Simulation summary

We ran PBEsol on intermetallic AuAg4In (Cmmm, orthorhombic) and found that its volume is 17.4 Å³/atom. We ran r²SCAN+rVV10 on Au substituting for Rh in TiRh3 (P63/mmc) (1 in 18) and found that its substitution energy is 0.43 eV. When the (001) surface of V3Zn2N (P4132) (4.9 Å film) is calculated with AM05 (remark: doubtful: it includes the strain energy of another functional's geometry), the surface energy is 3.28 J/m2. We ran r²SCAN-L on intermetallic YScPd(10-10) (P-62m, hexagonal) (18.3 Å film) (remark: doubtful: it includes the strain energy of another functional's geometry) and found that its surface energy is 1.21 J/m2. We ran MS1 on Ti substituting for Zr (next to 1 S and 5 Se) in Hf2Zr2S3Se5 (Pm) (1 in 4) and found that its calculated widest gap near the Fermi level is 0.571 eV and its calculated gap between filled and empty levels is 0.571 eV. We ran vdW-DF2 on intermetallic Rh2CoAl3(101) (P4/mmm, tetragonal) (11.1 Å film) and found that its magnetic moment is 0.00 μB/atom. When Ag3Pd5 (Imm2) is calculated with r²SCAN+D3(BJ)-ATM, the density of states within about 0.4 eV of the Fermi level is 0.836 states/eV per atom. We ran PBEsol+DMFT on a 2D form of AgCrP2S6 (P2/c, monoclinic) (2 layers) (remark: not the ground state) and found that its largest lasting moment of a d shell in the paramagnet is 3.144 μB and its largest instantaneous moment of a d shell is 3.350 μB. We ran r²SCAN on manganese vanadium tungsten oxide (MnV2WO8) (Cmmm, orthorhombic) and found that its volume is 10.5 Å³/atom. We ran r²SCAN on a (11-20)-oriented surface of hafnium gold zinc carbide (Hf4AuZnC2) (P-6m2, hexagonal) (8.1 Å film) and found that its density of states within about 0.2 eV of the Fermi level is 0.532 states/eV per atom. When strontium hafnium titanium oxide (Sr4Hf3TiO11) (Pm, monoclinic) is calculated with HSE06 (remark: doubtful), the calculated band gap is 0.44 eV. When a neutral H interstitial (H_i) in rubidium lithium telluride (RbLiTe) (P4/nmm, tetragonal) (48-atom cell, from the pure elements) is calculated with PBEsol, the formation energy is 1.85 eV.